{"formula": "gas-phase reaction Ti(NMe2)3(SMe) → Ti(NMe2)3 + SMe", "xc": "ωB97M(2)//PBE0-D3(BJ)", "remark": "not checked against measurements", "bond dissociation energy at 298 K (as an enthalpy) [kJ/mol]": 341.6}
{"formula": "amorphous In-Zn oxide (In:Zn = 5:1)", "case": "In atom (bonded to 6 O at 2.06 to 2.33 Å), defect-free, quenched sample 2", "xc": "r2SCAN", "remark": "such values missed their lab check, which had only other elements; a learned potential made the glass", "quadrupole coupling constant C_Q of ¹¹⁵In [MHz]": 220, "EFG asymmetry parameter η": 0.89}
{"formula": "gas-phase reaction e + ZrH → H⁺ + Zr + 2e", "xc": "B2GP-PLYP-D3(BJ)//ωB97X-D3(BJ)", "remark": "not checked against measurements; a ground state's spin is unsure; an atom's spin-orbit lowering may be too small", "0 K thermochemical limit for the reaction [eV]": 15.96}
{"formula": "Si2CN4", "sg": "Aea2", "case": "B on Si's site", "xc": "DD-RSH-CAM", "remark": "a lower state may be missing; this method missed its lab check on levels", "zero-phonon line (ZPL) for electron capture at q = 0 [eV]": 4.86, "relaxation energy for electron capture in charge state 0 [eV]": 1.27, "mean energy of the phonons coupled to electron capture by a center of charge 0 [meV]": 95, "classical activation energy for non-radiative electron capture by a centre of charge 0 [eV]": 2.54, "luminescence band maximum for radiative capture of an electron by the defect with charge 0 [eV]": 3.59, "PL band width W(300 K) for electron capture by the 0 state [eV]": 0.84}